DFT results

| Crystal | Case | Theory | Remark | Fermi contact term for ¹¹⁵In [MHz] | Smallest-magnitude principal value of the ¹¹⁵In hyperfine tensor [MHz] | Middle eigenvalue of the In-115 hyperfine matrix (ordered by magnitude) [MHz] | Principal ¹¹⁵In hyperfine coupling constant of greatest magnitude [MHz] |
|---|---|---|---|---|---|---|---|
| a-InGaZnO4 (low density, 5.53 g/cc) | In atom (neighbours O at 2.12, 2.14, 2.15 and 2.37 Å; nearest metal Zn at 3.15 Å; 3.22 Å from the defect) with the most spin in its sphere at an O vacancy holding one H (charge 0; as H on metal; the missing O was bonded to 1 In, 1 Ga and 1 Zn; nearest metals Zn at 1.8 Å, In at 2.4 Å, Ga at 2.8 Å, In at 3.2 Å and Zn at 3.4 Å) | r2SCAN meta-GGA | not checked against measurements; a learned potential made the glass; it may ionize in a larger cell; this method's Ga and In couplings were 30 to 70% too small in two measured radicals; the isotropic part lacks core polarization; this form is never the stable one in HSE06 | 5581 | 5501 | 5504 | 5737 |
| amorphous In-Ga-Zn-O (In:Ga:Zn = 1:3:2) | In atom (neighbours O at 2.06, 2.07, 2.07, 2.24 and 2.36 Å; nearest metal Ga at 3.05 Å; 3.46 Å from the defect) at an O vacancy (charge +1; the missing O was bonded to 1 In, 1 Ga and 1 Zn; nearest metals Ga at 1.7 Å, Zn at 2.0 Å, In at 2.5 Å, Ga at 3.1 Å and In at 3.5 Å) | r2SCAN meta-GGA | not checked against measurements; a learned potential made the glass; this method's Ga and In couplings were 30 to 70% too small in two measured radicals; the isotropic part lacks core polarization; this form is never the stable one in HSE06 | -30.7 | -29.1 | -31.4 | -31.6 |
| amorphous In-Ga-Zn oxide (In:Ga:Zn = 1:2:1) | In atom (neighbours O at 2.13, 2.15, 2.16, 2.19, 2.20 and 2.26 Å; nearest metal Zn at 2.90 Å; 5.13 Å from the defect) at an O vacancy holding one H (charge 0; as H on metal; the missing O was bonded to 1 In and 2 Ga; nearest metals In at 1.5 Å, Ga at 1.8 Å, Zn at 2.3 Å, Ga at 2.8 Å and Zn at 3.7 Å) | r2SCAN meta-GGA | not checked against measurements; a learned potential made the glass; this method's Ga and In couplings were 30 to 70% too small in two measured radicals; the isotropic part lacks core polarization; this form is never the stable one in HSE06 | 42.1 | 39.5 | 39.7 | 47.1 |
| amorphous In-Ga-Zn-O (In:Ga:Zn = 3:2:1) | In atom (neighbours O at 2.02, 2.10, 2.10 and 2.16 Å; nearest metal In at 3.34 Å; 4.11 Å from the defect) at an O vacancy (charge +1; the missing O was bonded to 3 In and 1 Ga; nearest metals In at 1.6 Å, Ga at 2.0 Å, In at 2.5 Å, In at 2.7 Å and Zn at 3.3 Å) | LAK on r2SCAN geometries | not checked against measurements; a learned potential made the glass; it may ionize in a larger cell; the isotropic part lacks core polarization; this form is never the stable one in HSE06 | 440 | 437 | 438 | 445 |
| amorphous In-Ga oxide (In:Ga = 1:1) | In atom (neighbours O at 2.11, 2.19, 2.21, 2.24, 2.28, 2.50 and 2.53 Å; nearest metal In at 3.10 Å; 5.0 Å from the defect) at an O vacancy holding two H (charge +1; as H2; the missing O was bonded to 1 In and 2 Ga; nearest metals Ga at 1.8 Å, In at 2.1 Å, Ga at 3.0 Å, Ga at 3.0 Å and Ga at 3.2 Å) | HSE06 on r2SCAN geometries | not checked against measurements; a learned potential made the glass; it may ionize in a larger cell; this method's Ga and In couplings were 30 to 70% too small in two measured radicals; the isotropic part lacks core polarization; this form is never the stable one in HSE06 | 168 | 166 | 166 | 172 |
| amorphous In-Ga-Zn-O (In:Ga:Zn = 1:1:2) | In atom (neighbours O at 2.12, 2.13, 2.17, 2.27 and 2.34 Å; nearest metal Ga at 3.02 Å; 2.17 Å from the defect) with the most spin in its sphere at an O vacancy (charge +1; the missing O was bonded to 2 In and 2 Zn; nearest metals Zn at 1.8 Å, In at 2.2 Å, In at 2.5 Å, Zn at 2.6 Å and Ga at 3.3 Å) | HSE06 on r2SCAN geometries | not checked against measurements; a learned potential made the glass; this method's Ga and In couplings were 30 to 70% too small in two measured radicals; the isotropic part lacks core polarization; this form is never the stable one in HSE06 | 1399 | 1345 | 1346 | 1507 |
| amorphous In-Ga-Zn-O (In:Ga:Zn = 2:1:3) | In atom (neighbours O at 2.08, 2.15, 2.23 and 2.43 Å; H at 2.02 Å; nearest metal Zn at 3.04 Å; 2.02 Å from the defect) at an O vacancy holding one H (charge 0; as H on metal; the missing O was bonded to 2 In and 1 Zn; nearest metals Zn at 1.8 Å, In at 2.1 Å, In at 2.3 Å, In at 3.4 Å and Zn at 3.4 Å) | r2SCAN meta-GGA | not checked against measurements; a learned potential made the glass; it may ionize in a larger cell; this method's Ga and In couplings were 30 to 70% too small in two measured radicals; the isotropic part lacks core polarization; this form is never the stable one in HSE06 | 1674 | 1629 | 1630 | 1762 |
| amorphous indium zinc oxide with an atomic In:Zn ratio of 5:1 | In atom (neighbours O at 2.05, 2.09, 2.15, 2.22 and 2.23 Å; nearest metal In at 3.13 Å; 3.96 Å from the defect) at an O vacancy (charge +1; the missing O was bonded to 2 In and 1 Zn; nearest metals In at 1.6 Å, Zn at 2.1 Å, In at 2.5 Å, In at 2.6 Å and Zn at 2.7 Å) | HSE06 on r2SCAN geometries | not checked against measurements; a learned potential made the glass; it may ionize in a larger cell; this method's Ga and In couplings were 30 to 70% too small in two measured radicals; the isotropic part lacks core polarization; this form is never the stable one in HSE06 | 91.0 | 88.0 | 89.0 | 96.0 |
| amorphous In-Ga-Zn oxide (In:Ga:Zn = 1:3:6) | In atom (neighbours O at 2.04, 2.06, 2.07 and 2.10 Å; H at 2.30 Å; nearest metal Zn at 3.21 Å; 2.3 Å from the defect) at interstitial H (charge 0; as H on metal; nearest metals Zn at 1.7 Å, In at 2.3 Å, Zn at 2.5 Å, Ga at 2.6 Å and Ga at 3.2 Å) | r2SCAN meta-GGA | a learned potential made the glass; the structure isn't a minimum in HSE06; this method's Ga and In couplings were 30 to 70% too small in two measured radicals; the isotropic part lacks core polarization; this form is never the stable one in HSE06 | -180 | -175 | -179 | -185 |
| amorphous In-Zn oxide (In:Zn = 1:2) | In atom (neighbours O at 2.09, 2.13, 2.16, 2.20 and 2.21 Å; nearest metal Zn at 3.14 Å; 2.42 Å from the defect) at an O vacancy (charge +1; the missing O was bonded to 3 In and 2 Zn; nearest metals Zn at 1.8 Å, In at 2.2 Å, In at 2.4 Å, Zn at 2.5 Å and In at 2.7 Å) | HSE06 on r2SCAN geometries | not checked against measurements; a learned potential made the glass; it may ionize in a larger cell; this method's Ga and In couplings were 30 to 70% too small in two measured radicals; the isotropic part lacks core polarization; this form is never the stable one in HSE06 | 100 | 95.0 | 96.0 | 108 |